We ran HSE06+D3(BJ) on vacancy-ordered double perovskite Cs₂SnI₆ ((001) in-plane biaxial strain of -1%) and found that its calculated bandgap is 0.64 eV.
We ran r²SCAN+D3(BJ) on ordered Sb₂Se₀.₅Te₂.₅ [P1, No. 1] ((010) in-plane biaxial strain of -0.5%) and found that its calculated direct gap Eg,dir is 0.235 eV.
We ran DFT-PBEsol on InLi₂F₃ [Immm, No. 71] (at 4.5 GPa) and found that its a-axis lattice constant is 2.861 angstrom, its b is 4.814 angstrom, its lattice parameter c is 9.890 angstrom, its calculated density is 4.527 g/cm3, its mean nearest-neighbor separation is 1.972 angstrom and its average In-site bond length (6 nearest neighbors) is 2.548 angstrom.
We ran EAM (force field) on Mg₆AuPd [P4/mmm, No. 123] and found that its compression modulus is 56 GPa.
We ran GW (G0W0@PBE) on KSnAs [P6₃mc, No. 186] and found that its calculated direct gap Eg,dir is 0.572 eV.
When B₂NAs [P-6m2, No. 187] is calculated with DFT (LDA), the formation energy per atom is 0.63 eV/atom.
When ordered Cd₀.₂Hg₀.₄Zn₀.₄S [Imm2, No. 44] ((010) in-plane biaxial strain of -0.75%) is calculated with PBE+D3(BJ), the CBM effective mass is 0.09 m0.
When InSnTe2 [P4/mmm] (-0.5% biaxial strain in the (001) plane) is calculated with DFT (LDA), the volume per atom is 29.4 A^3/atom.
We ran PET-OMAD-S (machine-learned potential) on LuAl3C3 [P63/mmc] and found that its volume per atom is 12.0 A^3/atom.
We ran vdW-DF on HfVO₄ [R-3m, No. 166] and found that its density of states N(E) averaged over approximately EF ± 0.2 eV is 0.509 states/eV per atom, its electron spin polarization in an energy window around EF is 100 % and its maximum site-projected spin moment is 1.069 μB.
We ran DFT-PBEsol on Ag₃AsO₃ [R3c, No. 161] ((0001) in-plane biaxial strain of -1%) and found that its hole conductivity effective mass (directional harmonic mean) is 1.157 m0, its E_strain is 1.025 meV/atom and its average of the two in-plane principal stresses (tension taken as positive) is -1.033 GPa.
We ran PET-OMat-S (machine-learned potential) on Co₂NiIn [I4/mmm, No. 139] (remark: without LO-TO splitting) and found that its highest-frequency Γ mode without LO–TO splitting is 248 cm⁻¹.